We ran HSE06 hybrid DFT on MgTiF6 in Fm-3m and found that its V/N is 14.2 Å³/atom.

When ordered In0.25Al0.75As in R3m is calculated with r2SCAN meta-GGA, the V/N is 24.2 Å³/atom.

We ran rSCAN on Al3W4 in I4/mmm and found that its V/N is 15.4 Å³/atom.

We ran r2SCAN meta-GGA on AuCo2Fe2Ti in Imm2 (remark: doubtful) and found that its V/N is 13.1 Å³/atom.

We ran MACE-MPA-0 (machine-learned potential) on Pd2TiZn in I4/mmm and found that its V/N is 15.0 Å³/atom.

We ran DFT (PBEsol) on BCo2In2La in P4/mmm and found that its V/N is 16.8 Å³/atom.

We ran r²SCAN+D3(BJ) on ordered Sr0.5Ca0.5O in P4/mmm and found that its V/N is 15.4 Å³/atom.

When InGa5P3Sb3 in P3m1 (at 2 GPa) is calculated with r²SCAN+D3(BJ), the V/N is 24.2 Å³/atom.